Computed values

When rhombohedral strontium nitride hydride (Sr₂NH) (space group No. 166) is calculated with r²SCAN, the density is 3.99 g cm⁻³ and the E_coh is 3.44 eV per atom. We ran r²SCAN on triclinic VMo₂S₄ (space group No. 2) and found that its density is 5.31 g cm⁻³, its signed distance to the hull of all other phases (positive above) is 12 meV/atom and its E_coh is 4.96 eV per atom.